Computed values

With r²SCAN, we obtain for La_Hf-Va_O in monoclinic HfO2 (charge +1, on the O site with 3 Hf at 2.04 to 2.14 Å, atom: Hf with 6 O at 2.02 to 2.15 Å, 2.3 Å from the defect) a ground-state q_Bader(Hf) of 2.60 e and a Bader charge difference Δq of Hf (defective minus pristine crystal) of -0.05 e.